r2SCAN+rVV10 gives a shorted metal-ferroelectric-metal structure of Pca2_1 Hf0.5Zr0.5O2(001) with Ti-terminated TiN(111) as top and bottom electrodes (8 cation planes thick, ordered alloy, rock-salt TiN strained to fit the film, abrupt single-domain model, polarization counted from cubic fluorite, with Hf in place of all the outermost cations at its top interface, polarized away from the top interface, at the interface that the polarization points away from) (remark: not checked against measurements; the film became distorted at an interface) a density of atomic contacts across the interface between film-side O and electrode-side Ti of 22.7 per nm², a length of the shortest contact between oxygen in the film and titanium in the electrode of 2.07 Å, an average O(film)–Ti(electrode) bond length of 2.16 Å, a density of atomic contacts across the interface between film-side Hf and electrode-side Ti of 26.5 per nm², a length of the shortest contact between hafnium in the film and titanium in the electrode of 2.89 Å and an average Hf(film)–Ti(electrode) bond length of 3.42 Å.